Computed values

When tris(dimethylamino)(methyl)silane adsorbed on bare Mo(110) slab (1.12 nm² surface unit cell) is calculated with r2SCAN+rVV10, the closest approach of the molecule's N to any surface Mo atom is 2.36 angstrom, the Δd_max(Si–N)/d_0 upon adsorption is 6 % and the net Bader charge of the adsorbed molecule is -0.26 e.